Calculated properties

TiWCo3Ni3 [Pmm2], on the lattice of TiWRu3Ni3 by DFT-LDA -> D(E) averaged from about 0.2 eV below to about 0.2 eV above EF 0.693 states/eV per atom, spin polarization around the Fermi energy -37.54 %, highest spin moment of any atom 0.272 μB